| formula | case | functional | remark | segregation energy from the tenth atomic layer to the sixth atomic layer (negative if favourable) [eV] |
|---|---|---|---|---|
| H-covered GaP(001)-2×2 | neutral Cd atom on Ga's site, one H on each dimer, 1.18 nm² cell | HSE06-D3(BJ)//r²SCAN+rVV10 | r2SCAN+rVV10 missed its lab check; its electronic state is in doubt | 0.01 |